DFT results

Ba2SrTe3 (P-3m1); HSE06; computed direct gap Eg,dir: 2.873 eV